With rev-vdW-DF2, we obtain for the reaction N2H4* → 2 NH2* on Ru(0001) precovered with 1.3 PhEt per nm² (1.59 nm² cell, PhEt: ethylbenzene) a N-N distance in the transition state (breaking bond) of 1.84 Å, a magnitude of the transition state's imaginary frequency (rigid slab) of 430 cm-1, a net Bader charge on the adsorbate in the transition state of -0.13 e and a zero-point correction to the forward barrier of -0.09 eV.